Crystal	System	Functional	Remark	Result
Ru(0001)-(2×2) with 0.25 ML of O in hcp sites	surface Ru atom (bonded to O and 9 Ru, and to C of the adsorbate; 1.1 Å below the adsorbate-free surface's top heavy atom; one of 2 alike) beside intact adsorbed CF, θ = 0.99 nm⁻²	r2SCAN on r2SCAN+rVV10 geometries	at best metastable, as a reacted form is lower	net Bader charge of the ruthenium atom in the ground state 0.33 e; Bader charge of Ru with the core hole (hole charge included) 0.00 e
chlorine-passivated Si₀.₅Ge₀.₅(100)-2×1 surface (one Cl on each dimer atom)	Ru atom (in O3Ru; bonded to 3 O, and to Ge of the surface) of reacted RuO4 (split into O2Ru (on Ge and Si), O (on Ge and Si) and O (on Si)), θ = 0.82 nm⁻²	r2SCAN on r2SCAN+rVV10 geometries	one random arrangement of the alloy; other products may be lower; less sure, as electrons probably drifted into a level that the hole pulls down	Bader charge of Ru with the core hole (hole charge included) 0.82 e; core-hole-induced increase in the adsorbate's Bader electron count (overestimates CT) 0.86
Ru interstitial in a-Sc₂O₃	net charge +2, mean of the cells	r2SCAN	a learned potential made the glass; an electronic state is unsure	Bader charge on the ruthenium (Ru) atom at the migration transition state 1.02 e; total spin moment at the transition state (TS) of the hop 2 Bohr magnetons; d_min(Ru–X), X = any atom, migration saddle point 1.92 Å; glass strain energy at the top of the migration barrier 4.67 eV
pristine aluminum (111) substrate	Ru atom (bonded to 4 O) of intact adsorbed RuO4, θ = 0.91 nm⁻²	r2SCAN on r2SCAN+rVV10 geometries	at best metastable, as a reacted form is lower	net Bader charge of the ruthenium atom in the ground state 1.80 e; Bader charge of Ru with the core hole (hole charge included) 1.37 e; core-hole-induced increase in the adsorbate's Bader electron count (overestimates CT) 1.08
Cl-terminated Ge(100)-(2×1) (one Cl per dimer atom)	Ru atom (in O4Ru; bonded to 4 O) of reacted RuO4 (inserted into a surface bond), θ = 0.78 nm⁻²	r2SCAN on r2SCAN+rVV10 geometries	other products may be lower	net Bader charge of the ruthenium atom in the ground state 1.50 e